RuCuAl$_{4}$ (#97); DFT-PBE; density of states within about 0.2 eV of the Fermi energy: 0.510 states/eV per atom; direction-averaged ω$_{p}$: 5.695 eV; intraband plasma energy for polarisation parallel to the basal plane: 6.290 eV; ħω_p,c: 4.263 eV; orientationally averaged ρλ figure of merit: 9.781 10⁻¹⁶ Ω m²; resistivity–mean free path product in the basal plane: 8.116 10⁻¹⁶ Ω m²
Cr$_{2}$S$_{3}$ (#148); DFT (LDA); volume per atom: 14.8 Å3/atom